Calculated properties

Task: estimate the PBEsol on rescaled r2SCAN geometries result for a freestanding [2$\bar{1}$$\bar{1}$0]-oriented nanowire, 1.16 nm in diameter, of Cu$_{2}$Al$_{3}$ [P$\bar{3}$m1] (wire stoichiometry Al$_{18}$Cu$_{12}$, 30 atoms in the 1D unit cell) (remark: functionals differ widely on its moments).
Answer: maximum atomic magnetic moment 0.00 Bohr magnetons